Computed values

Compound & Symmetry & Case & Functional & Remark & Result \\
\hline
α-quartz GeO2 & - & Y substitutional on Ge (Y_{Ge}), charge +2, spin 3/2, about C1 symmetry, nucleus: O with 1 Ge at 1.82 Å and 1 Y at 2.39 Å, 2.9 Å from the atom with the most spin & r2SCAN on HSE06 geometries & a lower, rearranged state exists; a state with opposed spins is lower; the ground state is unsure & quadrupole coupling eQVzz/h of ¹⁷O -12.7 MHz; net spin on the atom (in its Voronoi cell) 0.864 electrons \\
4H-SiC & P6_3mc & Ti–N complex (Ti_{Si}–N_{C}), 4H polytype, charge 0, spin 1/2, on the hexagonal site of C and the quasi-cubic site of Si, about Cs symmetry, nucleus: C with 3 Si at 1.85 Å and 1 Ti at 2.13 Å, 2.13 Å from the atom with the most spin & r2SCAN on HSE06 geometries & - & net spin on the atom (in its Voronoi cell) 0.016 electrons \\
2H-AlN & - & Mg–B complex (Mg_{Al}–B_{Al}), charge +1, spin 1, about Cs symmetry, nucleus: B with 3 N at 1.48 to 1.53 Å, part of the defect, 2.76 Å from the atom with the most spin & PBEsol on HSE06 geometries & - & isotropic ¹¹B hyperfine coupling a 0.64 MHz; axial ¹¹B hyperfine coupling b (A∥ = a + 2b) 0.26 MHz; quadrupole coupling eQVzz/h of ¹¹B 3.35 MHz; net spin on the atom (in its Voronoi cell) 0.003 electrons \\
tetragonal IrO2 (iridium oxide) & P4_2/mnm & vacancy-mediated migration of La, substitutional on the Ir site, paired with V_Ir & PBEsol on r2SCAN geometries & not checked against measurements; a structure wasn't relaxed in its final electronic state; activation energies built on it missed their lab check & migration barrier (along [001]) 4.70 eV; upper bound on the migration barrier (in all three dimensions) 4.86 eV; top of the highest hop in which the guest moves (above the lowest guest-vacancy pair) 2.39 eV \\
the first intermediate in the aqueous cleavage of the Si-N bond of Si(NH2)2(OH)-NHSiH3 (a cluster model of silicon nitride) by acid hydrolysis with H3O⁺ & - & 4 further explicit waters, etchant at 1 mol/L, associative path; at this point: adduct & ωB97M-V/SMD//B3LYP-D4 & - & Si-N Wiberg bond order (bond to the leaving group) 0.77; intrinsic atomic orbital charge on the central Si 1.77 e; intrinsic atomic orbital charge on the leaving N -1.19 e \\
rock salt Al0.75Sc0.25N with C on 2.08% of the anion sites and O on 2.08% of the anion sites & - & stress-free, one quasi-random Al36Sc12CN46O cell & LDA & not checked against measurements & lattice constant a 4.141 Å \\
amorphous phase of ZnSnO3 & - & reaction Sn-O + HF → Sn-F + H-O of one molecule with one Sn-O bond, product side, one reacting bond of 2.05 Å picked for a low-energy TS, attacked Sn centre bearing 6 O, departing O bearing 3 Sn at 109° and 144° to the reacting bond & r2SCAN+rVV10 & a learned potential made the glass; other bonds change too; the attacked bond doesn't fully break & Bader charge of the attacked Sn 2.56 e; Bader charge of the leaving O -1.31 e; Bader charge of the molecule's F -0.80 e; Bader charge of the transferred H 0.66 e \\
the reaction CoH(PF3)4* → Co(PF3)4* + H* on Si-terminated CoSi2(111) precovered with 8.1 H per nm² & - & 1.49 nm² cell & optB88-vdW//rev-vdW-DF2 & the same calculation in rev-vdW-DF2 missed its lab check on clean surfaces' barriers; the layer has a lower arrangement that the search missed & activation barrier from the adsorbed reactant 0.28 eV; energy of the transition state relative to the gas-phase reactant -0.76 eV; energy of the transition state less that on the clean surface, both relative to the gas -0.89 eV \\
a-GaZnO (Ga:Zn = 5:1) & - & Ga atom (neighbours O at 1.78, 1.79 and 1.83 Å; H at 1.70 Å; nearest metal Ga at 2.90 Å; 1.7 Å from the defect) at an O vacancy holding one H (charge +1; as H on metal; the missing O was bonded to 2 Ga and 1 Zn; nearest metals Ga at 2.0 Å, Ga at 2.0 Å, Zn at 2.6 Å, Ga at 3.1 Å and Ga at 3.3 Å) & r²SCAN & not checked against measurements; a learned potential made the glass; without the cell's charged background, about 0.2 eV higher per unit of positive charge; with the core hole its sign may differ & initial-state Ga 1s binding-energy shift (relative to its element's mean in the defect-free film) 0.36 eV; initial-state Ga 1s binding-energy shift (relative to the same atom without the defect) 0.70 eV \\
polar orthorhombic (Pca21) HfO2 with Gd on 12.5% of the cation sites and compensating vacancies on 3.12% of the O sites & - & (111) film at 0% biaxial strain, one quasi-random Hf28Gd4O62 cell & LDA & not checked against measurements & lattice constant a 5.194 Å; lattice constant b 5.030 Å; lattice constant c 5.079 Å \\
additional N atom in a-TiSi & - & mean of per-cell values, equilibrium occupation probability of 0.5 for the minimum-energy site, ideal gaseous N2 & RPBE on rescaled r2SCAN geometries & not checked against measurements; a learned potential made the glass & log10 of the gas pressure in bar (25 °C) -45.8; log10 of the gas pressure in bar (100 °C) -34.8 \\
monoclinic Ga2O3 & - & Si–Be complex (Si_{Ga}–Be_{Ga}), charge +1, spin 1/2, on the Ga site with 4 O at a mean 1.84 Å and the Ga site with 4 O at a mean 1.84 Å, about Cs symmetry, nucleus: Ga with 4 O at 1.83 to 1.87 Å, 3.37 Å from the atom with the most spin, mean of 2 alike & PBEsol on HSE06 geometries & the isotropic part lacks core polarization & isotropic ⁶⁹Ga hyperfine coupling a -10.1 MHz; axial ⁶⁹Ga hyperfine coupling b (A∥ = a + 2b) 0.30 MHz \\
amorphous phase of La2Hf2O7 & - & reaction La-O + H2O → La-OH + H-O of one molecule with one La-O bond, at one 2.5 Å bond picked for a low product, with the attacked La bonded to 7 O, and the leaving O to 2 Hf and 1 La at angles of 105° and 108° to the bond, in the product & r2SCAN+rVV10 & a learned potential made the glass; other bonds change too; the attacked bond doesn't fully break & distance from the attacked La to the leaving O 2.71 Å; distance from the attacked La to the molecule's O 2.65 Å; distance from the molecule's O to the transferred H 3.60 Å; distance from the leaving O to the transferred H 1.00 Å \\
uncovered (111) face of aluminum & - & C atom (in C4H10Ga; bonded to 3 H and C; one of 2 alike) of reacted GaEt3 (split into C4H10Ga (on Al) and C2H5 (on Al)), coverage = 0.91/nm2 & PBEsol ΔSCF on r2SCAN+rVV10 geometries & its lab check passed, but had no case like this; other products may be lower & core-level C 1s binding energy (from the Fermi level, calibrated to one measured line) 284.74 eV \\
bare GaN(10-10) surface & - & reaction Mg(C5H5)2(g) → MgC5H5* + C5H5* (dissociative adsorption; MgC5H5 goes to the N atom and C5H5 to the Ga atom) at two top atoms that face each other across a trough (bare Ga and bare N), surface cell area 1.32 nm² & transition-state theory on ωB97M-V//r2SCAN+rVV10 & r2SCAN+rVV10 missed its lab check on barriers; a higher saddle may lie on the way; a lower path may exist; crowded by its periodic images; the saddle covers only a later part of the step & log10 of the rate constant of crossing the barrier in s⁻¹ (from the start of the path, 700 °C) 11.1; log10 of the rate constant of crossing the barrier in s⁻¹ (from the start of the path, 900 °C) 11.5; log10 of the rate constant of crossing the barrier in s⁻¹ (from the start of the path, 1100 °C) 11.7 \\
TaN & P-62m & I trapped at a vacancy of Ta, the lowest of the inequivalent Ta sites & r2SCAN+rVV10 on rescaled r2SCAN geometries & not checked against measurements; the small cell strains the interstitial, raising its energy; includes the vacancy's move to another kind of site & log10 of the vacancies per host atom needed to trap half of the I (100 °C) -108.1; log10 of the vacancies per host atom needed to trap half of the I (400 °C) -60.1; log10 of the vacancies per host atom needed to trap half of the I (800 °C) -37.9 \\
Au/Rh(111) (single adatom, 3% biaxial compression) & - & - & transition-state theory on PBEsol & not checked against measurements & rate per path of hopping in the easiest direction (25 °C) 9.8e+09 s⁻¹; rate per path of hopping in the easiest direction (100 °C) 2.5e+10 s⁻¹ \\
rutile SnO2 & P42/mnm & Ni on Sn's site, charge -1, spin 3/2, about D2h symmetry, nucleus: Sn with 6 O at 2.05 to 2.09 Å, 3.67 Å from the atom with the most spin, mean of 4 alike & r2SCAN on HSE06 geometries & the ground state is unsure; the isotropic part lacks core polarization & isotropic ¹¹⁹Sn hyperfine coupling a -3.87 MHz; axial ¹¹⁹Sn hyperfine coupling b (A∥ = a + 2b) -1.31 MHz \\
Ta- and N-doped o-ZrO2 (Pca2₁), Ta on 6.25% of cation sites and N on 3.12% of anion sites & - & stress-free, one Zr30Ta2O62N2 SQS, homogeneous ferroelectric reversal, oxygen shifting across the cation planes via the Pbcm phase & r²SCAN & not checked against measurements & switching barrier 140.9 meV per formula unit; energy of the reversed state relative to the start, with the dopants left in place 7.0 meV per formula unit; spontaneous polarization (half the charge switched along c) 68.0 μC/cm² \\
reaction 3 WO2Cl2(g) + 2 CH3CH2I(g) → W(s) + 2 WOCl3(g) + 4 CO(g) + 4 H2(g) + 2 HI(g) & - & - & CCSD(T) with measured sublimation enthalpies & - & reaction enthalpy at 298 K 7.77 eV \\
rutile TiO2 & P4_2/mnm & Co substitutional on Ti (Co_{Ti}) & r²SCAN & - & Bader charge of the Co atom (defect charge +1) 1.78 e; Bader charge of the Co atom (defect charge 0) 1.73 e; Bader charge of the Co atom (defect charge -1) 1.56 e; Bader charge of the Co atom (defect charge -2) 1.47 e; Bader charge of the Co atom (defect charge -3) 1.26 e \\
monoclinic HfO2(010) between Mo(110) electrodes & - & Mo atom (bonded to 1 H at 1.78 Å and 10 Mo at 2.69 to 3.15 Å; bonded to the added H; in the electrode's outer plane) at H on O's site (1.8 Å into the monoclinic HfO2(010) from the electrode's outer plane) in a stack & LAK ΔSCF on r2SCAN geometries & atoms' shifts narrowly missed their lab check; one small model of the interface; atoms move off their sites & core-level Mo 3d binding-energy shift (relative to the same atom without the defect) 0.15 eV \\
first transition state for cleavage of the Si–Ge bond in the SiGe cluster model SiH2(GeH3)-GeH3 by HF2⁻ in aqueous solution & - & 4 further explicit waters, etchant at 1 mol/L, associative path; at this point: Si-F forms and 2 H transfers & B3LYP-D4/C-PCM & - & Si-Ge distance (bond to the leaving group) 2.458 Å; magnitude of the imaginary frequency 148 cm-1; Si-F distance (forming bond) 2.170 Å; angle between the forming bond and the bond to the leaving group 177 degrees \\
CH3CHI on CO/Ru(0001) at a precoverage of 9.8 CO/nm² & - & 1.02 nm² surface supercell & rev-vdW-DF2 & this method missed its lab check on clean surfaces; an adsorbed state may be short-lived & formation energy (against CH4(g), HI(g) and H2(g)) 1.13 eV; change in adsorption energy from the clean surface (positive if weaker) -0.75 eV \\
rhombohedral Pb2ZrTiO6 (lead zirconium titanium oxide) & R3m & vanadium substitutional on Ti & DD-RSH-CAM & this charge state isn't settled & distance from the V atom to its nearest neighbour, O (charge -3) 1.98 Å; displacement of the V atom from the lattice site (charge -3) 0.11 Å \\
α-cristobalite SiO2(101) slab bearing 4.9 single silanols (≡Si-OH) per square nanometer of surface & - & band of the Si-O stretch of OH bonded to Si (mixed with the bend of OH bonded to Si; motion of the slab's own bonds; the lower in wavenumber of 2 such; one mode per cell) at the reacting site before the step Ga-O-H* + HfCl4 → Ga-O-HfCl3* + HCl (earlier: GaMe3 binds at O-H and loses Me as CH4, then H2O replaces the grafted group's Me with OH, releasing CH4 (twice)), 1.6 nm² supercell & PBEsol & such values missed their lab check in r2SCAN+rVV10; another conformer than in r2SCAN+rVV10 & harmonic wavenumber 884 cm-1 \\
hexagonal MoP (molybdenum phosphide) & P-6m2 & free-standing [2-1-10] NW (diameter 1.91 nm), 64 atoms per unit cell, composition Mo32P32 & PBEsol on rescaled r2SCAN geometries & - & largest atomic magnetic moment 0.47 μB; lowest atomic magnetic moment (negative if opposed to the largest) -0.03 μB; net sum of the atomic magnetic moments (per 64-atom cell) 0.88 μB \\
initially clean α-Al2O3(1-102) surface after adsorption of 1.6 HF molecules per nm² & - & surface unit cell of 1.22 nm² & r2SCAN+rVV10 & - & mean Bader charge before the modification (surface O bonded to 1 H of the added atoms) -1.70 e; mean Bader charge after the modification (surface O bonded to 1 H of the added atoms) -1.54 e; mean length of the intact back bonds to Al before the modification (surface O bonded to 1 H of the added atoms) 1.845 Å; mean length of the intact back bonds to Al after the modification (surface O bonded to 1 H of the added atoms) 1.994 Å \\
orthorhombic HfSi2 (hafnium silicide) & Cmcm & vacancy–N complex (Vac_{Si}–N_{i}), vacancy on the 4c Si site whose nearest neighbor is Si at 2.58 Å, in a hole beside the vacant site & LAK + defect scattering theory & not checked against measurements & residual resistivity in the dilute limit (averaged over directions) 75.8 μΩ cm per at.% \\
Si(100)-(2×1), with one H on each dimer atom & - & band of the C-C stretch of CH3 bonded to C (mixed with the rock of CH3 bonded to C; bend of CH bonded to two C and Ru; the lower in wavenumber of 2 such; one mode per cell) at the reacting site after the step Si-H* + Ru(EtCp)(dmpd) → Si-Ru(EtCp)* + Hdmpd (dmpd = 2,4-dimethylpentadienyl), 1.2 nm² cell & r2SCAN+rVV10 & the product may have lower forms & mean length of the stretching bonds 1.522 Å; Cartesian force constant between the bond's two atoms (along the bond) 18.6 eV/Å²; share of the named motion in the band 37 % \\
amorphous Ga-Zn oxide (Ga:Zn = 2:1) & - & Ga atom (bonded to 4 O at 1.79 to 1.87 Å), defect-free, quenched sample 5 & LAK on r2SCAN geometries & such values missed their lab check; a learned potential made the glass & quadrupole coupling C_Q of ⁷¹Ga -20.0 MHz \\
the reaction CH3OH* → CH3O* + H* on Mo(321) precovered with 7.2 Cl per nm² & - & 1.11 nm² cell & harmonic transition-state theory on RPBE//rev-vdW-DF2 & any barrier to entering the layer is left out & log10 of the reaction probability per collision from the gas (300 °C, if the layer doesn't block it) -5.9 \\